DFT results

| Formula | Symmetry | Functional | Result |
|---|---|---|---|
| La3Ag3Zn | C2/m | r²SCAN | states at the Fermi level per eV per atom of its element (La 5d) 1.37; states at the Fermi level per eV per atom of its element (La 4f) 0.13; states at the Fermi level per eV per atom of its element (Ag 4d) 0.047; states at the Fermi level per eV per atom of its element (Zn 3d) 0.008 |
| CaRh₄Sn₂Y | P6̄m2 | r²SCAN | states at the Fermi level per eV per atom of its element (Ca 3d) 0.29; states at the Fermi level per eV per atom of its element (Y 4d) 0.51; states at the Fermi level per eV per atom of its element (Rh 4d) 0.57; states at the Fermi level per eV per atom of its element (Sn 5s) 0.048; states at the Fermi level per eV per atom of its element (Sn 5p) 0.47 |
| Ba₅Ga₂In₃Sn | P6̄m2 | r²SCAN | states at the Fermi level per eV per atom of its element (Sn 5p) 0.33 |
| V6Cr5Ni | Immm | r²SCAN | states at the Fermi level per eV per atom of its element (V 3d) 0.86; states at the Fermi level per eV per atom of its element (Cr 3d) 0.47; states at the Fermi level per eV per atom of its element (Ni 3d) 0.40 |
| BiGe₃Pd₄Sr₂ | P4̄m2 | r²SCAN | states at the Fermi level per eV per atom of its element (Sr 4d) 0.37; states at the Fermi level per eV per atom of its element (Pd 4d) 0.28; states at the Fermi level per eV per atom of its element (Ge 4s) 0.056; states at the Fermi level per eV per atom of its element (Ge 4p) 0.58; states at the Fermi level per eV per atom of its element (Bi 6s) 0.058; states at the Fermi level per eV per atom of its element (Bi 6p) 0.38 |
| CuTe₂Y₃Zr₃ | P6̄2m | r²SCAN | states at the Fermi level per eV per atom of its element (Y 4d) 0.79; states at the Fermi level per eV per atom of its element (Zr 4d) 1.16; states at the Fermi level per eV per atom of its element (Cu 3d) 0.30; states at the Fermi level per eV per atom of its element (Te 5s) 0.006; states at the Fermi level per eV per atom of its element (Te 5p) 0.047 |
| B₇FeTi₃ | Cmcm | r²SCAN | states at the Fermi level per eV per atom of its element (Ti 3d) 0.62; states at the Fermi level per eV per atom of its element (Fe 3d) 1.17; states at the Fermi level per eV per atom of its element (B 2p) 0.079 |
| AsPtY | P6₃/mmc | r²SCAN | states at the Fermi level per eV per atom of its element (Y 4d) 0.37; states at the Fermi level per eV per atom of its element (Pt 5d) 0.085; states at the Fermi level per eV per atom of its element (As 4s) 0.010; states at the Fermi level per eV per atom of its element (As 4p) 0.096 |
| Ge₄Na₃Pt₄ | I4̄3m | r²SCAN | states at the Fermi level per eV per atom of its element (Pt 5d) 0.19; states at the Fermi level per eV per atom of its element (Ge 4s) 0.048; states at the Fermi level per eV per atom of its element (Ge 4p) 0.36 |
| ordered PdSn₀.₇₅Ge₀.₂₅ | Pm | r²SCAN | states at the Fermi level per eV per atom of its element (Pd 4d) 0.15; states at the Fermi level per eV per atom of its element (Sn 5s) 0.073; states at the Fermi level per eV per atom of its element (Sn 5p) 0.26; states at the Fermi level per eV per atom of its element (Ge 4s) 0.087; states at the Fermi level per eV per atom of its element (Ge 4p) 0.28 |
| Hf₂NiW | P4/mmm | r²SCAN | states at the Fermi level per eV per atom of its element (Hf 5d) 0.59; states at the Fermi level per eV per atom of its element (W 5d) 0.95; states at the Fermi level per eV per atom of its element (Ni 3d) 0.50 |
| Cu₂Ge₂La₃Rh₂Si₂ | Immm | r²SCAN | states at the Fermi level per eV per atom of its element (La 5d) 0.97; states at the Fermi level per eV per atom of its element (La 4f) 0.075; states at the Fermi level per eV per atom of its element (Rh 4d) 0.39; states at the Fermi level per eV per atom of its element (Cu 3d) 0.11; states at the Fermi level per eV per atom of its element (Ge 4s) 0.019; states at the Fermi level per eV per atom of its element (Ge 4p) 0.24 |